## WSe2(0001) with a Ti6O(0001) overlayer
r²SCAN+rVV10 results
remark: this method failed a lab check: work of separation
work of separation per unit area: 1.42 J/m2

## TaIr3(100) with an In(101) overlayer, lattice match 2
r²SCAN+rVV10 results
work of separation per unit area: 3.83 J/m2
shortest interatomic distance across the interface: 2.71 Å
ΔΦ (In relative to TaIr3): -0.968 eV

## Ru(10-11) with an Ag(111) overlayer
r²SCAN+rVV10 results
work of separation per unit area: 3.15 J/m2
shortest interatomic distance across the interface: 2.68 Å
ΔΦ (Ag relative to Ru): -0.556 eV

## Zr2N2S(0001) with a ScSi(010) overlayer
r²SCAN+rVV10 results
remark: this method failed a lab check: work of separation
work of separation per unit area: 1.51 J/m2

## Sr3Ti2O7(001) with a Ge(100) overlayer
r²SCAN+rVV10 results
work of separation per unit area: 1.40 J/m2
shortest interatomic distance across the interface: 1.98 Å
interfacial dipole shift: 3.44 eV

## CuInSe2(110) with a Ba2MgWO6(110) overlayer
r²SCAN+rVV10 results
work of separation per unit area: 0.604 J/m2
shortest interatomic distance across the interface: 2.01 Å
interfacial dipole shift: -0.995 eV

## Nb(110)/LaScO3(001) (orthorhombic perovskite structure)
r²SCAN+rVV10 results
remark: this method failed a lab check: a work of adhesion's change between two substrates
interface separation energy: 2.08 J/m2
work of adhesion (lesser of the work of separation and twice the metal surface energy): 2.08 J/m2
contact angle: 99.2 deg

## Ta3N5(001) with a RbF(100) overlayer
r²SCAN+rVV10 results
work of separation per unit area: 0.978 J/m2
shortest interatomic distance across the interface: 2.07 Å
interfacial dipole shift: -2.13 eV

## CaCl2(100) with an Au(111) overlayer
r²SCAN+rVV10 results
remark: this method failed a lab check: work of separation
work of separation per unit area: 0.335 J/m2

## P4/nmm LaCuOS(001) on P4/nmm BaZrN2(001)
r²SCAN+rVV10 results
work of separation per unit area: 2.18 J/m2
shortest interatomic distance across the interface: 1.92 Å
interfacial dipole shift: 2.57 eV

## Pnnm FeAs2(010) on Immm CsS(011)
r²SCAN+rVV10 results
work of separation per unit area: 0.307 J/m2
shortest interatomic distance across the interface: 3.56 Å
interfacial dipole shift: 2.15 eV

## trigonal Si3N4(10-10) with a SrZnF4(001) overlayer
r²SCAN+rVV10 results
work of separation per unit area: 2.49 J/m2
shortest interatomic distance across the interface: 1.62 Å
interfacial dipole shift: -1.65 eV

## Ac(100) with a Cu3Al(001) overlayer
r²SCAN+rVV10 results
work of separation per unit area: 2.34 J/m2
shortest interatomic distance across the interface: 3.05 Å
ΔΦ (Cu3Al relative to Ac): 2.24 eV

## BaB2Se6(001) with an Al(110) overlayer
r²SCAN+rVV10 results
remark: this method failed a lab check: work of separation
work of separation per unit area: 0.694 J/m2

## AgInO2(01-12) with an YPt3(100) overlayer
r²SCAN+rVV10 results
remark: this method failed a lab check: work of separation
work of separation per unit area: 1.99 J/m2

## KLaTe2(0001) with a BaGeF6(11-20) overlayer
r²SCAN+rVV10 results
work of separation per unit area: 0.178 J/m2
shortest interatomic distance across the interface: 2.62 Å
interfacial dipole shift: 0.181 eV